Computed values

Mg-doped polar orthorhombic HfO$_2$ (Pca2₁) with Mg on 3.12% of cation sites and charge-compensating vacancies on 1.56% of O sites, (001) growth plane, -2% biaxial strain, disorder represented by a single quasi-random Hf$_{31}$MgO$_{63}$ supercell; GGA-PBEsol (remark: not checked against measurements); one third of the trace of the static dielectric tensor at fixed strain: 20.6; out-of-plane static dielectric constant at fixed strain: 21.9; average high-frequency dielectric constant ε$_∞$: 5.07; static dielectric constant along the long a axis at fixed strain: 18.3; b-axis static k value at fixed strain: 21.7; static k value along the polar c axis at fixed strain: 21.9
Ce-substituted ZrO$_2$ with the tetragonal P42/nmc structure and an Ce cation fraction of 37.5%, fully relaxed, single Zr$_{20}$Ce$_{12}$O$_{64}$ SQS; LDA (remark: the same calculation in r2SCAN+rVV10 missed its lab check); one third of the trace of the static dielectric tensor at fixed strain: 35.8; smallest principal static relative permittivity, strain-clamped: 30.7; intermediate principal static κ at fixed strain: 36.8; highest principal component of the static clamped-strain permittivity: 39.8
polar orthorhombic (Pca21) Hf0.5Zr0.5O2 with S on 3.12% of the anion sites, fully relaxed, single Hf$_{16}$Zr$_{16}$O$_{62}$S$_2$ SQS; LDA; one third of the trace of the static dielectric tensor at fixed strain: 23.5; static dielectric constant along the long a axis at fixed strain: 21.2; b-axis static k value at fixed strain: 25.4; static k value along the polar c axis at fixed strain: 23.8
Al/Nb co-substituted HfO$_2$ (monoclinic, P21/c) with cation fractions of 6.25% and 6.25%, respectively, fully relaxed, single Hf$_{28}$Al$_2$Nb$_2$O$_{64}$ SQS; r2SCAN+rVV10; one third of the trace of the static dielectric tensor at fixed strain: 18.3; smallest principal static relative permittivity, strain-clamped: 15.1; intermediate principal static κ at fixed strain: 19.2; highest principal component of the static clamped-strain permittivity: 20.7
polar orthorhombic (Pca21) HfO2 with W on 12.5% of the cation sites and compensating vacancies on 6.25% of the cation sites, stress-free, one quasi-random Hf26W4O64 cell; HSE (remark: the cell is held, and may deform if free); one third of the trace of the static dielectric tensor at fixed strain: 25.9; static dielectric constant along the long a axis at fixed strain: 20.8; b-axis static k value at fixed strain: 26.4; static k value along the polar c axis at fixed strain: 30.4
ZrO$_2$:Si (polar orthorhombic, Pca2_1) with Si on 6.25% of cation sites and 1.56% of O sites vacant, the vacancies uncompensated, fully relaxed, single Zr$_{30}$Si$_2$O$_{63}$ SQS; GGA-PBEsol (remark: not checked against measurements); one third of the trace of the static dielectric tensor at fixed strain: 26.3; average high-frequency dielectric constant ε$_∞$: 5.70; static dielectric constant along the long a axis at fixed strain: 21.0; b-axis static k value at fixed strain: 28.7; static k value along the polar c axis at fixed strain: 29.2
perovskite (CaTiO$_3$)_8 containing 5 substitutional Sn at Ti positions, constant-strain, single-domain values at 0 K for one stress-free quasirandom P1 structure, pseudocubic axes ordered a ≤ b ≤ c; r2SCAN+rVV10 with PBEsol's Born charges and ε∞ (remark: this method missed its lab check; r2SCAN+rVV10 overestimates undoped CaTiO3's permittivity); average static permittivity ⟨ε$_s$⟩: 27.3; static κ along the a axis: 34.9; static κ along the b axis: 21.9; static k value in the c direction: 25.1
tetragonal P42/nmc phase of HfO$_2$ with 3.12% of the O sublattice left vacant without charge compensation, coherent with the polar phase's (001) plane at 0% biaxial strain, in its own energetically preferred orientation, Hf$_{32}$O$_{62}$ simulation cell; r²SCAN (remark: the same calculation in r2SCAN+rVV10 missed its lab check; the tetragonal cell is distorted, and is tetragonal only on average; functionals disagree widely); one third of the trace of the static dielectric tensor at fixed strain: 22.5; static relative permittivity perpendicular to the film plane, strain held fixed, 4-fold axis lying in the plane: 24.7; smallest principal static relative permittivity, strain-clamped: 18.8; intermediate principal static κ at fixed strain: 22.9; highest principal component of the static clamped-strain permittivity: 25.7